crystal & space group & functional & remark & ΔE_mix vs. C2/m Al4SiO8 and C2/m Ga4SiO8 [meV atom⁻¹] \\
\hline
Al2Ga2SiO8 & C2/m & r²SCAN+D3(BJ)-ATM & doubtful: it includes the strain energy of another functional's geometry & -9.613 \\